CuMnGaSe3 (Cm, No. 8) by DFT-r2SCAN → phonon mean free path at which the normalized cumulative κL reaches 0.5 (BTE with r2SCAN, T = 300 K) 99.0 nm, four-phonon scattering fraction for heat-carrying modes at 300 K from the Boltzmann transport equation with r2SCAN 16.0 %